Calculated properties

Formula; Space group; System; Functional; Average volume per atom [Å³ per atom]
Co4In3Y2; #164; -; DFT (PBEsol); 16.9
FO2Pd; #20; -; HSE03+SOC; 12.0
Ag3Bi2Cu3Sn2; #6; -; DFT-LDA; 19.2
V5Se4; I4/m; +0.75% biaxial strain in the (001) plane; DFT (PBEsol); 15.5